DFT results

* Ta6NbC7 (Immm), -2% biaxial strain in the (010) plane: PET-OMat-S (machine-learned potential) strain energy per atom 22.21 meV/atom, ⟨σ∥⟩ (tension positive) -16.70 GPa
* trigonal S1 Se1 Sn1 (P3m1), ε_biax = +1.6% in the (0001) plane, all other strains zero: SevenNet-0+D3(BJ) (machine-learned potential) strain energy per atom 4.491 meV/atom, ⟨σ∥⟩ (tension positive) 1.841 GPa
* rhombohedral Ni2 S1 Sc2 Sn1 (R3m), +1% isotropic strain within the (0001) plane: PBEsol strain energy per atom 1.923 meV/atom, ⟨σ∥⟩ (tension positive) 1.962 GPa
* β-trisilicon tetranitride, +1.2% isotropic strain within the (0001) plane: LDA strain energy per atom 4.906 meV/atom, ⟨σ∥⟩ (tension positive) 6.674 GPa
* trigonal Cd2 Mg1 Se1 Te2 (P3m1), uniaxial strain ∥ [1-100]: -0.8%: PET-OMat-S (machine-learned potential) strain energy per atom 0.273 meV/atom, axial stress under uniaxial loading (tensile positive) -0.320 GPa
* HfZrN2 (C2/m), +1.2% shear strain between [100] and [010]: PET-OMat-S (machine-learned potential) strain energy per atom 0.650 meV/atom, τ 1.452 GPa
* orthorhombic Cu1 In1 S1 Se1 (I212121), -3% isotropic strain within the (001) plane: MACE-MPA-0 (machine-learned potential) strain energy per atom 7.792 meV/atom, ⟨σ∥⟩ (tension positive) -1.791 GPa
* β-tritin tetranitride, +3% isotropic strain within the (0001) plane: PET-MAD-S 1.6 (machine-learned potential) strain energy per atom 20.59 meV/atom, ⟨σ∥⟩ (tension positive) 6.530 GPa
* normal spinel magnesium aluminium oxide, -0.5% isotropic strain within the (001) plane: PBEsol strain energy per atom 0.437 meV/atom, ⟨σ∥⟩ (tension positive) -1.247 GPa
* Cl6 Co1 Ir1, ultrathin sheet, both in-plane lattice constants changed by +1.5%: PET-OMAD-S (machine-learned potential) strain energy per atom 3.236 meV/atom, mean in-plane stress (σxx + σyy)/2 (negative in compression) 0.908 N/m
* hcp copper, -1% isotropic strain within the (0001) plane: GFN1-xTB (tight binding) strain energy per atom 0.893 meV/atom, ⟨σ∥⟩ (tension positive) -1.201 GPa
* trigonal Ga1 In1 N2 (P3m1), -1.5% isotropic strain within the (0001) plane: GFN1-xTB (tight binding) strain energy per atom 3.454 meV/atom, ⟨σ∥⟩ (tension positive) -2.529 GPa
* Ba2HfPbO6 (P4/mmm), +2% biaxial strain in the (001) plane: PBE strain energy per atom 10.30 meV/atom, ⟨σ∥⟩ (tension positive) 5.081 GPa
* monoclinic lanthanum orthotantalate (P21/c), uniaxial strain ∥ [100]: -1.5%: PBEsol strain energy per atom 1.643 meV/atom, axial stress under uniaxial loading (tensile positive) -2.409 GPa
* tetragonal Pb2 Se1 Te1 (P4mm), uniaxial strain ∥ [001]: -0.5%: MACE-MPA-0 (machine-learned potential) strain energy per atom 0.155 meV/atom, axial stress under uniaxial loading (tensile positive) -0.297 GPa
* rhombohedral Al1 Ga1 In1 O6 Sc1 (R3), uniaxial ε_[0001] = +1.5%, ε⊥ = 0: MACE-MPA-0 (machine-learned potential) strain energy per atom 2.241 meV/atom, axial stress under uniaxial loading (tensile positive) 4.407 GPa